r2SCAN meta-GGA predicts that TcKO$_3$ in Cmmm has a shear modulus of elasticity of 63 GPa and an elastic modulus (E) of 157 GPa.
r²SCAN+rVV10 predicts that CrGa$_{16}$Ni$_7$S$_{32}$ in C2/m has a volume of 19.5 Å³/atom.
r²SCAN+U predicts that V$_3$MgO$_6$ in P1 has a calculated density of 4.05 g/cc and an energy above the lowest-energy combination of other phases of 95 meV atom⁻¹.
r2SCAN meta-GGA gives AlRu$_2$Si$_2$ in P-3m1 a calculated density of 6.63 g/cc, an energy above the lowest-energy combination of other phases of 267 meV atom⁻¹, a cohesive energy (E$_{coh}$) of 5.54 eV/atom and a D(E$_F$) of 0.56 per eV per atom.
r2SCAN meta-GGA gives La$_3$BC$_2$N in Cmcm a volume of 17.8 Å³/atom.
r2SCAN meta-GGA predicts that κ-Os$_4$Hf$_9$B has a bulk modulus K of 173 GPa.
r²SCAN+U predicts that Ti$_3$GaO$_8$ in P-1 has a volume of 11.5 Å³/atom.
the study of a defect (r²SCAN, against HSE06's band edges) predicts that Cr on Mg's site in Mg2ZnSeS2 in Cmc21 has a defect formation enthalpy at mid-gap E$_F$ under the growth conditions most favourable to the defect of 0.82 eV.
r²SCAN+D4 gives TbGeSe3 in P21/c a formation energy of -1.18 eV/atom.
r2SCAN meta-GGA predicts that the (110) surface of A15 Mo3Sn in Pm-3n has an electron work function of 4.52 eV.
r2SCAN meta-GGA predicts that MoCoSi in Pnma has a calculated density of 8.13 g/cc, an energy above the lowest-energy combination of other phases of 19 meV atom⁻¹, a cohesive energy (E$_{coh}$) of 5.41 eV/atom and a D(E$_F$) of 0.52 per eV per atom.
DFT (PBEsol) gives PtPd$_2$Rh$_4$ in R-3m a formation energy of 0.02 eV/atom.